cadmium mercury zinc sulfide Cd$_{2}$Hg$_{2}$ZnS$_{5}$ in #160; r2SCAN+D3(BJ)-ATM+SOC; volume: 24.0 Å³ per atom
molybdenum boride Mo$_{3}$B$_{4}$ in #71; HSE06; volume: 9.5 Å³ per atom
MgZr3Ir2NiAl2 in Amm2; r2SCAN; volume: 17.2 Å³ per atom
gold copper fluoride AuCuF$_{6}$ in #148; LDA; volume: 12.6 Å³ per atom